Calculated properties

Task: estimate the GGA-PBEsol result for C4SiGe3 [R3m].
Answer: E_form 0.78 eV per atom

Task: estimate the GGA-PBEsol result for TaMoSiC3 [P3m1].
Answer: E_form 0.21 eV per atom

Q: What does WC give for In4PAs2Sb [I-42m]?
A: The E_form is -0.17 eV per atom.

Q: What does r²SCAN give for HgZn2S2Te [Imm2]?
A: The E_form is -0.59 eV per atom.

Q: What does r2SCAN+D3(BJ) give for hafnium germanate [I41/amd]?
A: The E_form is -2.84 eV per atom.

Q: What does GGA-PBEsol give for RhAuSn2 [P-3m1]?
A: The E_form is -0.37 eV per atom.

Task: estimate the MS2 result for HfGe [Fm-3m].
Answer: E_form -0.62 eV per atom

Task: estimate the GGA-PBEsol result for Na2ScInCl6 [R3].
Answer: E_form -1.77 eV per atom

Q: What does rVV10 give for CaPb2I6 [C2/m]?
A: The E_form is -1.32 eV per atom.

Q: What does r²SCAN give for CdZn3Te3S [Amm2]?
A: The E_form is -0.63 eV per atom.

Task: estimate the LDA result for PbB2S4 [I422].
Answer: E_form -0.60 eV per atom

Task: estimate the PET-OMat-S (machine-learned potential) result for La5YAl2C2 [I4/mmm].
Answer: E_form -0.25 eV per atom

Q: What does LDA give for CdZn3SeTe2S [Pm]?
A: The E_form is -0.52 eV per atom.

Q: What does PET-OMAD-S+D3(BJ) (machine-learned potential) give for GaAl4As5 [R3m]?
A: The E_form is -0.34 eV per atom.

Task: estimate the PET-MAD-S 1.6 (machine-learned potential) result for In2AlP2Sb [P3m1].
Answer: E_form -0.35 eV per atom

Q: What does AM05 give for BaMg4La [F-43m]?
A: The E_form is -0.07 eV per atom.

Task: estimate the LDA result for B5N3Sb2 [Imm2] (remark: doubtful: it includes the strain energy of another functional's geometry).
Answer: E_form -0.33 eV per atom

Q: What does r2SCAN+D3(BJ)-ATM give for Hg2Zn2Se3S [C2]?
A: The E_form is -0.56 eV per atom.

Q: What does rMS-RPBEl give for ZrAu6Al [P4/mmm]?
A: The E_form is -0.32 eV per atom.

Task: estimate the GGA-PBEsol result for SnCu [Cmcm].
Answer: E_form -0.01 eV per atom

Q: What does r²SCAN give for BaCuZn3 [I4mm]?
A: The E_form is -0.12 eV per atom.

Task: estimate the HSE06 result for ZnSn3O4 [Pmm2] (remark: doubtful: it includes the strain energy of another functional's geometry).
Answer: E_form -1.17 eV per atom

Task: estimate the r²SCAN result for TiTa2W3 [Amm2].
Answer: E_form -0.04 eV per atom

Task: estimate the GGA-PBEsol result for Y2BiSbS6 [Pm].
Answer: E_form -1.23 eV per atom